Calculated properties

We ran DFT-r2SCAN on tetragonal Ti2Ta2N3 [I4/mmm, no. 139] and found that its calculated VBM–CBM gap is 0.00 eV.

We ran DFT-PBEsol on monoclinic K2PbSSe [P2_1/m, no. 11] and found that its average volume per atom is 35.4 Å3/atom.

When rhombohedral Li3MoO3F3 [R3, no. 146] (+2% biaxial strain in the (0001) plane, other dimensions held) is calculated with r²SCAN+SOC, the strain energy per atom is 3.975 meV/atom and the ⟨σ_∥⟩ (tension positive) is 2.977 GPa.

When MgSnO3 (phase not stated) is measured, the static permittivity is 33 (ceramic, 293 K, at 1 MHz). When monoclinic magnesium metastannate [C2/m, no. 12] is calculated with DFT-PBEsol, the static dielectric constant ε_0 is 12.5.